DFT results

Crystal	Case	Functional	Remark	Result
amorphous In-Ga-Zn oxide (In:Ga:Zn = 1:1:2)	O atom (bonded to 2 In and 1 Ga; 2.69 Å from the defect) at an O vacancy holding one H (charge +1; as H on metal; the missing O was bonded to 2 In and 2 Zn; nearest metals Zn at 1.7 Å, In at 2.2 Å, In at 2.5 Å, Zn at 2.7 Å and Ga at 3.2 Å)	LAK on r2SCAN geometries	such values missed their lab check; a learned potential made the glass	quadrupole coupling C_Q of ¹⁷O 4.45 MHz
amorphous In-Ga-Zn-O (In:Ga:Zn = 5:1:3)	O atom (bonded to 1 Ga and 3 Zn; 3.14 Å from the defect) at an O vacancy (charge +2; the missing O was bonded to 1 In, 1 Ga and 1 Zn; nearest metals Ga at 1.8 Å, Zn at 2.1 Å, In at 2.4 Å, Zn at 3.3 Å and In at 3.4 Å)	LAK on r2SCAN geometries	such values missed their lab check; a learned potential made the glass	quadrupole coupling C_Q of ¹⁷O -3.36 MHz
amorphous ternary oxide containing gallium and zinc in a mole ratio of 1 to 1	O atom (bonded to 3 Ga; 3.17 Å from the defect) at an O vacancy (charge 0; the missing O was bonded to 2 Ga and 1 Zn; nearest metals Zn at 1.4 Å, Ga at 1.7 Å, Ga at 3.0 Å, Ga at 3.1 Å and Ga at 3.4 Å)	r²SCAN	such values missed their lab check; a learned potential made the glass	quadrupole coupling C_Q of ¹⁷O 5.74 MHz; field-gradient asymmetry η 0.32
amorphous ternary oxide containing gallium and zinc in a mole ratio of 1 to 2	O atom (bonded to 2 Ga and 2 Zn; 3.34 Å from the defect) at an O vacancy holding two H (charge 0; as two H on metals; the missing O was bonded to 4 Zn; nearest metals Zn at 1.6 Å, Zn at 1.8 Å, Zn at 2.3 Å, Zn at 2.6 Å and Zn at 3.4 Å)	r²SCAN	such values missed their lab check; a learned potential made the glass	quadrupole coupling C_Q of ¹⁷O -3.47 MHz; field-gradient asymmetry η 0.21
amorphous In-Ga-Zn oxide (In:Ga:Zn = 4:1:1)	O atom (bonded to 4 In at 2.13 to 2.31 Å), defect-free, quenched sample 6	r²SCAN	such values missed their lab check; a learned potential made the glass	quadrupole coupling C_Q of ¹⁷O 2.27 MHz; field-gradient asymmetry η 0.45
amorphous In-Ga-Zn-O (In:Ga:Zn = 3:2:1)	O atom (bonded to 2 In and 1 Ga; 3.61 Å from the defect) at interstitial H (charge -1; as H on metal; nearest metals In at 1.8 Å, Ga at 1.9 Å, Ga at 2.3 Å, In at 2.6 Å and Ga at 3.7 Å)	HSE06 on r2SCAN geometries	such values missed their lab check; a learned potential made the glass; usually not the lowest form at this charge; includes a lasting rearrangement of the glass; the sign means little, as η is near 1	quadrupole coupling C_Q of ¹⁷O 5.07 MHz
amorphous form of InGaZnO₄	O atom (neighbours In at 2.11 Å (which has 6 O), In at 2.11 Å (5 O), In at 2.15 Å (6 O); 2.52 Å from the defect) at an O vacancy holding one H (charge -1; as H on metal; the missing O was bonded to 2 In and 2 Zn; nearest metals Zn at 1.8 Å, Zn at 2.0 Å, In at 2.1 Å, In at 2.6 Å and Zn at 3.8 Å)	HSE06 on r2SCAN geometries	such values missed their lab check; a learned potential made the glass; it may ionize in a larger cell; metals trap two of the electrons, and in HSE06 such forms are almost never as stable as charge +1	quadrupole coupling C_Q of ¹⁷O 5.71 MHz; field-gradient asymmetry η 0.16
amorphous ternary oxide containing indium and zinc in a mole ratio of 2 to 1	O atom (bonded to 4 In; 3.79 Å from the defect) at interstitial H (charge +1; as a hydroxyl; nearest metals In at 2.6 Å, In at 2.6 Å, In at 2.6 Å, In at 2.7 Å and Zn at 2.8 Å)	r²SCAN	such values missed their lab check; a learned potential made the glass; includes a lasting rearrangement of the glass	quadrupole coupling C_Q of ¹⁷O -3.12 MHz; field-gradient asymmetry η 0.17